Crystal, Symmetry, Case, Method, Remark, Energy of substitution [eV]
nickel disilicide, No. 71, "substitutional In on the Si site, biaxial ε∥ = +2% on (110), doping level 1/16", DFT (LDA), doubtful: it includes the strain energy of another functional's geometry, 0.76
MgZnCl₄, No. 12, "substitutional In on the Mg site, +1.6% biaxial strain in the (100) plane ({0001} of the parent hexagonal lattice), 1 in 6 substituted", vdW-DF-C09, doubtful: it includes the strain energy of another functional's geometry, 3.59
In₂Ga₃AlAs₆, No. 6, "substitutional Cd on the Ga site (site 1 of 3), 1/6 substitution", r2SCAN+rVV10, doubtful: it includes the strain energy of another functional's geometry, 1.21
In₂Al₃As₄Sb, No. 8, "substitutional Te on the As site (site 4 of 4), 1/12 substitution", r2SCAN+rVV10, doubtful: it includes the strain energy of another functional's geometry, 1.06
MgCd₂Zn₃O₆, No. 156, "substitutional Al on the Zn site (site 2 of 3), 1/9 substitution", MACE-MPA-0 (machine-learned potential), -, -3.58
copper monosulfide, No. 131, "substitutional Al on the Cu site, 1/16 substitution", r2SCAN+rVV10, doubtful: it includes the strain energy of another functional's geometry, -1.07
β-silicon nitride, -, "substitutional S on the N site (site 2 of 2), 1/16 substitution", SevenNet-l3i5+D3(BJ) (machine-learned potential), -, 3.52
SrSnO3, Imma, "Bi substituting for Sn, 1 in 6", MACE-MPA-0 (machine-learned potential), -, 2.37
Nb2WCN2, P3m1, "S substituting for N (next to 6 Nb), 1 in 8", DFT (r2SCAN), doubtful: it includes the strain energy of another functional's geometry, 2.00
CdZnSeTe, R3m, "Ag substituting for Zn, 1 in 7", DFT-PBE, doubtful: it includes the strain energy of another functional's geometry, 1.06
Li₃Ga₂, No. 166, "substitutional Al on the Ga site, 1/14 substitution", DFT-PBE, doubtful: it includes the strain energy of another functional's geometry, 0.33
TiTaC₂, No. 166, "substitutional P on the C site, 1/14 substitution", AM05, doubtful: it includes the strain energy of another functional's geometry, 1.35